Calculated properties

bare germanium (001) wafer surface, 2×1 reconstructed, reaction SiH2Cl2(g) → SiHCl2* + H* (dissociative adsorption; SiHCl2 goes to the Ge atom and H to the Ga atom) at the two atoms of one dimer (bare Ge and bare Ga), in-plane supercell area 2.56 nm²
functional: r²SCAN+rVV10
Si-Ge distance at the transition state (a bond that the reaction forms): 2.74 Å
H-Ga distance at the transition state (a bond that the reaction forms): 1.71 Å
Si-H distance at the transition state (a bond that the reaction breaks): 1.65 Å
lower bound on the transition state's imaginary frequency: 82 cm-1